formula, symmetry, system, functional, remark, result
4H-silicon carbide, P63mc, "missing silicon atom, 4H polytype, charge -2, spin 1, on the quasi-cubic site of Si, about Cs symmetry, nucleus: C with 3 Si at 1.83 Å, with the most spin", r2SCAN on HSE06 geometries, not fully relaxed, net spin on the atom (in its Voronoi cell) 0.589 electrons
bare Cu(111), -, "HfCl4 adsorbed on a full inhibitor layer of iodoethane (bound by EtI → C2H5* + I*; 2.7 per nm²), less one molecule per cell,, 1.48 nm² cell, gas at 10 Pa", transition-state theory on rev-vdW-DF2//r2SCAN+rVV10, not checked against measurements; with estimated vibrations, "log10 of the equilibrium fractional coverage by the intact molecule, ignoring reactions (250 °C) -4.1"